Simulation summary

According to r2SCAN+rVV10, NaPrTe2 [R-3m] has a density ρ of 5.22 g/cm3. At the r2SCAN meta-GGA level, K2Ga2Sb2O7 [P-3m1, #164] shows a net magnetic moment μ of 0.00 μB per atom. At the DFT (PBEsol) level, Cr23C6 [Fm-3m, #225] shows a net magnetic moment μ of 0.00 μB per atom. At the r2SCAN meta-GGA level, HfTaB2 [Amm2, #38] shows a G of 197 GPa and a tensile modulus of 467 GPa. According to r2SCAN meta-GGA, B2 LuZn has a calculated Eg of 0.00 eV. At the HSE06 hybrid DFT level, Magnéli phase tetravanadium heptoxide shows a formation energy from the elements of -2.68 eV atom⁻¹. In the lab, it shows a formation enthalpy of -2663.6 kJ/mol (298 K). According to r2SCAN+U, Cu3ScO6 [Cmmm, #65] has a largest atomic magnetic moment of 0.94 μB, a Js of 0.00 T and an energy change from FM to the most stable non-FM ordering of -46 meV per magnetic atom. At the HSE06 hybrid DFT level, cyclodecasulfur (sulphur) shows a calculated smallest direct gap of 3.16 eV. At the G0W0 with the Wannier-Mott model (from r2SCAN) level, ZnBeTe2 [P-4m2, #115] (remark: with the binding by the Wannier-Mott model) shows a lowest direct exciton energy (G0W0+BSE) of 3.21 eV. According to r2SCAN meta-GGA, Zr2GaN [P6_3/mmc, #194] has a calculated Eg of 0.00 eV. At the r2SCAN meta-GGA level, LiSn(PO4)(OH) [P-1, #2] shows a K0 of 60 GPa. According to r2SCAN meta-GGA, KFeAlH6 [Imma, #74] has a total mass fraction releasable as H2 of 4.73 %. According to r2SCAN meta-GGA, the (001) face of Fe2NiB [Pnma, #62] has an electron work function of 4.76 eV. At the DFT (HSE06) level, TiTaO4 [I4_1md, #109] (start: HSE06) shows a HSE06 generalized Kohn–Sham gap underlying the G₀W₀ calculation of 2.07 eV. At the r2SCAN meta-GGA level, 6H-Ba3ErMn2O9 shows a G of 67 GPa and a tensile modulus of 173 GPa. At the r2SCAN meta-GGA level, the (100) face of MgPt [P2_13, #198] shows an electron work function of 4.13 eV. According to r2SCAN meta-GGA, K3HP2O6F2 [Cc, #9] has a K0 of 33 GPa. According to r2SCAN meta-GGA, ordered Zr0.25Ti0.75 [P6_3/mmc, #194] has a formation energy from the elements of 0.04 eV atom⁻¹. According to r2SCAN meta-GGA, Pr5Fe2B6 [R-3m, #166] has a volume of 17.1 Å³/atom. According to r2SCAN+rVV10, Cd5Te4Se [P3m1] has a net magnetic moment μ of 0.00 μB per atom. According to r2SCAN meta-GGA, ordered Ta0.75Nb0.25VO5 [Pm, #6] has a net magnetic moment μ of 0.00 μB per atom. According to r2SCAN meta-GGA, Ir4CuGa3 [I4/mmm, #139] has a K0 of 251 GPa. According to r2SCAN meta-GGA, Rb2KInF6 [Fm-3m, #225] has a formation energy from the elements of -2.98 eV atom⁻¹. At the r2SCAN+rVV10 level, Nd2Ti3O8I2 [Pbcn, #60] shows a density ρ of 5.51 g/cm3 and a ΔE vs. competing phases of 87 meV atom⁻¹.